First-principles data

Nb<sub>14</sub>FeIr (space group P4/mmm) by r²SCAN => V<sub>zz</sub> at the Ir nucleus 2.47 ×10²¹ V/m², (V<sub>xx</sub> − V<sub>yy</sub>)/V<sub>zz</sub> at the Ir site 0.00, magnitude of the Ir quadrupole coupling constant 48.8 MHz, highest nuclear quadrupole resonance frequency of iridium 24.4 MHz
KHgAlBr<sub>4</sub> (space group Imma) by r2SCAN+rVV10 => V<sub>zz</sub> at the Hg nucleus -2.96 ×10²¹ V/m², (V<sub>xx</sub> − V<sub>yy</sub>)/V<sub>zz</sub> at the Hg site 0.74
iridium pentafluoride (space group C2/c) by r2SCAN+rVV10 => V<sub>zz</sub> at the Ir nucleus -43.6 ×10²¹ V/m², (V<sub>xx</sub> − V<sub>yy</sub>)/V<sub>zz</sub> at the Ir site 0.38, magnitude of the Ir quadrupole coupling constant 861 MHz, highest nuclear quadrupole resonance frequency of iridium 441 MHz
Y<sub>2</sub>Au<sub>2</sub>In (space group P4/mbm) by r²SCAN => V<sub>zz</sub> at the Au nucleus 18.7 ×10²¹ V/m², (V<sub>xx</sub> − V<sub>yy</sub>)/V<sub>zz</sub> at the Au site 0.71, magnitude of the Au quadrupole coupling constant 247 MHz, highest nuclear quadrupole resonance frequency of gold 133 MHz
Ti<sub>2</sub>RuPt (space group Cmcm) by r²SCAN => V<sub>zz</sub> at the Pt nucleus 5.13 ×10²¹ V/m², (V<sub>xx</sub> − V<sub>yy</sub>)/V<sub>zz</sub> at the Pt site 0.34
Ti<sub>3</sub>Au<sub>4</sub>Sn<sub>4</sub> (space group I-42m) by r²SCAN => V<sub>zz</sub> at the Au nucleus 4.71 ×10²¹ V/m², (V<sub>xx</sub> − V<sub>yy</sub>)/V<sub>zz</sub> at the Au site 0.12, magnitude of the Au quadrupole coupling constant 62.3 MHz, highest nuclear quadrupole resonance frequency of gold 31.2 MHz
Ho<sub>5</sub>Os<sub>4</sub>Ge<sub>10</sub> (space group P4/mbm) by r²SCAN => V<sub>zz</sub> at the Os nucleus -9.47 ×10²¹ V/m², (V<sub>xx</sub> − V<sub>yy</sub>)/V<sub>zz</sub> at the Os site 0.76, magnitude of the Os quadrupole coupling constant 197 MHz, highest nuclear quadrupole resonance frequency of osmium 108 MHz
Ce<sub>3</sub>NiPt<sub>2</sub>In<sub>3</sub> (space group P-62m) by r²SCAN => V<sub>zz</sub> at the Pt nucleus 43.2 ×10²¹ V/m², (V<sub>xx</sub> − V<sub>yy</sub>)/V<sub>zz</sub> at the Pt site 0.00
Sr2Pt6BSb (space group R-3m) by r²SCAN => V<sub>zz</sub> at the B nucleus -0.03 ×10²¹ V/m²
KAu(SeO<sub>4</sub>)<sub>2</sub> (space group C2/m) by r²SCAN => V<sub>zz</sub> at the Au nucleus -5.31 ×10²¹ V/m², (V<sub>xx</sub> − V<sub>yy</sub>)/V<sub>zz</sub> at the Au site 0.42
CsNiIrF<sub>6</sub> (space group Imma) by r2SCAN+U => V<sub>zz</sub> at the Ir nucleus 11.9 ×10²¹ V/m², (V<sub>xx</sub> − V<sub>yy</sub>)/V<sub>zz</sub> at the Ir site 0.04, magnitude of the Ir quadrupole coupling constant 236 MHz, highest nuclear quadrupole resonance frequency of iridium 118 MHz
AuBi (space group P6<sub>3</sub>/mmc) by r2SCAN+rVV10 => V<sub>zz</sub> at the Au nucleus -11.8 ×10²¹ V/m², (V<sub>xx</sub> − V<sub>yy</sub>)/V<sub>zz</sub> at the Au site 0.00, magnitude of the Au quadrupole coupling constant 156 MHz, highest nuclear quadrupole resonance frequency of gold 78.2 MHz
La2GdMg3Pt2Au (space group Amm2) by r²SCAN => V<sub>zz</sub> at the Pt nucleus 27.3 ×10²¹ V/m², (V<sub>xx</sub> − V<sub>yy</sub>)/V<sub>zz</sub> at the Pt site 0.28, V<sub>zz</sub> at the Au nucleus 7.03 ×10²¹ V/m², (V<sub>xx</sub> − V<sub>yy</sub>)/V<sub>zz</sub> at the Au site 0.22
Sr<sub>2</sub>PtAuIn<sub>4</sub> (space group Amm2) by r²SCAN => V<sub>zz</sub> at the Pt nucleus 9.44 ×10²¹ V/m², (V<sub>xx</sub> − V<sub>yy</sub>)/V<sub>zz</sub> at the Pt site 0.89, V<sub>zz</sub> at the Au nucleus 7.35 ×10²¹ V/m², (V<sub>xx</sub> − V<sub>yy</sub>)/V<sub>zz</sub> at the Au site 0.92, magnitude of the Au quadrupole coupling constant 97.3 MHz, highest nuclear quadrupole resonance frequency of gold 55.0 MHz
YNiAu (space group C2/m) by r²SCAN => V<sub>zz</sub> at the Au nucleus -9.60 ×10²¹ V/m², (V<sub>xx</sub> − V<sub>yy</sub>)/V<sub>zz</sub> at the Au site 0.42, magnitude of the Au quadrupole coupling constant 127 MHz, highest nuclear quadrupole resonance frequency of gold 65.3 MHz
Sr<sub>3</sub>MgOs<sub>2</sub>O<sub>9</sub> (space group P-3m1) by r²SCAN => V<sub>zz</sub> at the Os nucleus -0.70 ×10²¹ V/m², (V<sub>xx</sub> − V<sub>yy</sub>)/V<sub>zz</sub> at the Os site 0.00
CrIrSe4 (space group P21/c) by r²SCAN => V<sub>zz</sub> at the Ir nucleus -5.15 ×10²¹ V/m², (V<sub>xx</sub> − V<sub>yy</sub>)/V<sub>zz</sub> at the Ir site 0.53
ThIrBC (space group P4/nmm) by r²SCAN => V<sub>zz</sub> at the C nucleus -1.17 ×10²¹ V/m²
Sc<sub>3</sub>Pt<sub>2</sub>Sn<sub>3</sub> (space group P-62m) by r²SCAN => V<sub>zz</sub> at the Pt nucleus 13.5 ×10²¹ V/m², (V<sub>xx</sub> − V<sub>yy</sub>)/V<sub>zz</sub> at the Pt site 0.00
Ca<sub>2</sub>Pt<sub>2</sub>Ag (space group Immm) by r²SCAN => V<sub>zz</sub> at the Pt nucleus 29.8 ×10²¹ V/m², (V<sub>xx</sub> − V<sub>yy</sub>)/V<sub>zz</sub> at the Pt site 0.98
AlV<sub>2</sub>O<sub>4</sub> (space group I4<sub>1</sub>/amd) by r2SCAN+U => V<sub>zz</sub> at the Al nucleus -0.13 ×10²¹ V/m², magnitude of the Al quadrupole coupling constant 0.450 MHz, highest nuclear quadrupole resonance frequency of aluminum 0.135 MHz
IrCu<sub>2</sub>Zn<sub>5</sub> (space group I4/mmm) by r²SCAN => V<sub>zz</sub> at the Ir nucleus -1.77 ×10²¹ V/m², (V<sub>xx</sub> − V<sub>yy</sub>)/V<sub>zz</sub> at the Ir site 0.00, magnitude of the Ir quadrupole coupling constant 35.0 MHz, highest nuclear quadrupole resonance frequency of iridium 17.5 MHz
BaCa3Pd (space group Pm-3m) by r²SCAN => V<sub>zz</sub> at the Ca nucleus -4.57 ×10²¹ V/m², magnitude of the Ca quadrupole coupling constant 4.51 MHz, highest nuclear quadrupole resonance frequency of calcium 0.967 MHz
Na<sub>2</sub>CrIr<sub>2</sub>S<sub>6</sub> (space group C2/m) by r²SCAN => V<sub>zz</sub> at the Ir nucleus 8.88 ×10²¹ V/m², (V<sub>xx</sub> − V<sub>yy</sub>)/V<sub>zz</sub> at the Ir site 0.74, magnitude of the Ir quadrupole coupling constant 175 MHz, highest nuclear quadrupole resonance frequency of iridium 95.2 MHz